formula & space group & method & calculated band gap [eV] \\
\hline
calcium perrhenate (CaRe$_{2}$O$_{8}$) & P-3m1, #164 & hybrid DFT (HSE06) & 5.71 \\
TiP$_{2}$Se$_{2}$S$_{4}$ & Fdd2, #43 & hybrid DFT (HSE06) & 2.13 \\
PbPoF$_{6}$ & R-3, #148 & hybrid DFT (HSE06) & 4.73 \\
SrCd2As2 & P-3m1 & HSE06 with spin-orbit coupling & 0.82 \\